formula, space group, system, functional, remark, result
sapphire (Al2O3), -, "C–Cu complex (C_O–Cu_i), charge state -1", r²SCAN, -, Bader charge of O (one atom 3.6 Å from the defect's centre) -1.69 e
monoclinic HfO2, -, "Sc–Zr complex (Sc_Hf–Zr_Hf), charge state -1", r²SCAN, -, "Bader charge of O (one atom 0.6 Å from the defect's centre) -1.29 e; Bader charge of O (one atom 2.3 Å from the defect's centre) -1.29 e; Bader charge of O (one atom 2.4 Å from the defect's centre) -1.36 e; Bader charge of O (one atom 2.5 Å from the defect's centre) -1.29 e; Bader charge of O (one atom 2.9 Å from the defect's centre, the lower in value of 2 sorts there) -1.36 e; Bader charge of O (one atom 2.9 Å from the defect's centre, the higher in value of 2 sorts there) -1.30 e"
monoclinic ZrO2, P21/c, "C on O's site next to Ti on Zr's site, charge +2, on the O site with 3 Zr at 2.05 to 2.16 Å", r²SCAN, -, Bader charge of O (one atom 1.7 Å from the defect's centre) -1.21 e; Bader charge of O (one atom 1.8 Å from the defect's centre) -1.22 e; Bader charge of O (one atom 2.3 Å from the defect's centre) -1.34 e; Bader charge of O (one atom 2.6 Å from the defect's centre) -1.32 e; Bader charge of Zr (one atom 2.8 Å from the defect's centre) 2.64 e; Bader charge of O (one atom 2.9 Å from the defect's centre) -1.31 e
"silanol-terminated SiO2 (α-cristobalite, (101) face) with 4.9 single ≡Si–OH sites per nm²", -, "surface O atom (bonded to Si, and to Sb of the adsorbate; 0.3 Å below the adsorbate-free surface's top heavy atom) beside the adsorbed product of the step O-SbCl2* + H → O-SbCl* + HCl (earlier: SbCl3 binds at O-H and loses Cl as HCl), 0.61 nm⁻² coverage", r2SCAN on r2SCAN+rVV10 geometries, the product may have lower forms, Bader charge of O (ground state) -1.47 e